First-principles data

crystal	system	method	remark	initial-state chemical shift of the Ga 1s binding energy from its mean in the defect-free film [eV]	change in the atom's initial-state Ga 1s binding energy on introducing the defect [eV]
amorphous InGaZnO4 of low density (4.75 g/cm³)	Ga atom (bonded to 5 O; 3.87 Å from the defect) at interstitial H (charge +1; as a hydroxyl; nearest metals Zn at 2.5 Å, In at 2.6 Å, Zn at 2.6 Å, In at 2.8 Å and In at 3.0 Å)	r²SCAN	not checked against measurements; a learned potential made the glass; without the cell's charged background, about 0.2 eV higher per unit of positive charge; with the core hole its sign may differ	0.07	0.10